Computed values

With r2SCAN meta-GGA, we obtain for the (001) surface of SbP₅ in No. 11 (t_film = 16.3 Å) a surface formation energy of 0.37 J m-2. Calculations on the (110) surface of WFe₂Al in No. 123 (t_film = 12.1 Å) with r2SCAN meta-GGA yield a calculated energy gap of 0.00 eV. With HSE06 hybrid DFT, we obtain for Cd₂Hg₂ZnSe₃S₂ in No. 8 an average distance between S and its 4 nearest neighbours of 2.526 Å and an average distance between Se and its 4 nearest neighbours of 2.626 Å. With HSE12s, we obtain for a neutral Nb vacancy in Nb3N2 in R-3c (40-atom cell) a density of states within about 0.4 eV of the Fermi energy of 0.303 states/eV per atom. With SCAN, we obtain for Sr₄Ga₂SiGeN₂ in No. 6 (remark: doubtful: it includes the strain energy of another functional's geometry) a ΔE_mix vs. P21/m Sr₂GaGeN and P21/m Sr₂GaSiN of 0.092 meV/atom. Calculations on a sheet of In4S5Br (close pair) with HSE06 hybrid DFT (remark: doubtful: it includes the strain energy of another functional's geometry) yield a binding energy Eb of the defect pair (negative for attraction) of -0.817 eV. With r2SCAN+rVV10, we obtain for a neutral Sb vacancy (3-fold site) in a sheet of Sb2S3 (30-atom cell) a total magnetic moment per cell of 1 μB and a largest atomic spin magnetic moment of 0.188 μB. Calculations on the point defect Hf_U in USbTe in No. 129 (1-in-8 replacement) with PET-OMat-S (machine-learned potential) yield an energy of substitution of 0.24 eV. Calculations on a (100) film of Ba2Ag (about 12 Å thick) with DFT (PBEsol) yield a density of states within about 0.2 eV of the Fermi energy of 0.966 states/eV per atom. With r2SCAN meta-GGA, we obtain for the (001) surface of LaIrIn4 in Pmma (14.9 Å film) an average nearest-neighbor distance of 2.838 Å, a slab thickness d between the centres of the outermost atoms of 12.93 Å and a smallest interatomic separation of 2.602 Å. With r2SCAN meta-GGA, we obtain for the (11-20) surface of Pt2AgB in R3m (4.5 Å film) (remark: doubtful) a density of states within about 0.2 eV of the Fermi energy of 0.389 states/eV per atom. Calculations on the (110) surface of galena (lead sulphide) (t_film = 12.5 Å) with DFT (PBEsol) yield an E_vac − E_CBM of 3.59 eV. Experimentally, PbS (Fm-3m) has an electron affinity of 4.6 eV (300 K). With DSH, we obtain for half-Heusler TiIrAs a calculated energy gap of 1.29 eV. Calculations on the point defect Sn_Zn in SrAu₃Zn₂ in No. 191 (1-in-12 replacement) with r2SCAN meta-GGA yield a density of states within about 0.4 eV of the Fermi energy of 0.376 states/eV per atom. With MACE-MPA-0 (machine-learned potential), we obtain for the (001) surface of CoCr₂Te₄ in No. 12 (t_film = 11.6 Å) a surface formation energy of 0.79 J m-2. Calculations on the (010) surface of Cs2WO2F4 in C2/m (9.2 Å film) with DFT (PBEsol) yield an E_vac − E_CBM of 3.53 eV. Calculations on F substituting for O (next to 1 Ta) in Ta2VO6 in C2/m (1 in 24) with DFT-LDA yield a total magnetic moment per cell of 13 μB and a largest atomic spin magnetic moment of 2.685 μB. With PET-OMAD-S (machine-learned potential), we obtain for Hf₂Ti₂N in No. 65 a volume of 16.1 Å³/atom. With r2SCAN meta-GGA, we obtain for the (110) surface of Y₅Zn in No. 123 (t_film = 5.0 Å) an E_vac − EF of 2.87 eV. Calculations on BaSrYTaO₆ in No. 82 with MACE-MPA-0 (machine-learned potential) yield a Γ-point frequency of the computational cell's topmost phonon branch of 764.1 1/cm. Calculations on Pd substituting for W in WO3 in P-421m (1 in 8) with HSE06 hybrid DFT (remark: doubtful: the cell isn't fully relaxed) yield a calculated largest gap near EF of 1.499 eV, a calculated HOMO-LUMO gap of 1.499 eV, a total magnetic moment per cell of 2 μB and a largest atomic spin magnetic moment of 0.826 μB. Experiment gives undoped WO3 (γ, monoclinic I) a band gap of 2.6 eV (298 K). Calculations on CoRh₃Pt₂Al₈ in No. 8 with r2SCAN+rVV10 yield a formation enthalpy of -0.88 eV atom⁻¹. With rev-vdW-DF2, we obtain for the point defect Ag_In (11-fold site) in CaPtIn₅ in No. 123 (1-in-20 replacement) a density of states within about 0.4 eV of the Fermi energy of 0.343 states/eV per atom. Calculations on the point defect In_Ca in CaCuO₂ in No. 123 (1-in-8 replacement) with r2SCAN+D4 (remark: doubtful: it includes the strain energy of another functional's geometry) yield an energy of substitution of 3.49 eV.